First-principles data

At the r2SCAN meta-GGA level, a Zn atom (neighbours O at 1.92, 1.99, 2.02 and 2.22 Å; nearest metal In at 2.95 Å) in underdense amorphous InGaZnO4 of density 5.53 g/cm³ (defect-free, quenched sample 2) (remark: not checked against measurements; a learned potential made the glass) shows an initial-state Zn 1s binding energy relative to the average for zinc in the defect-free film of -0.05 eV.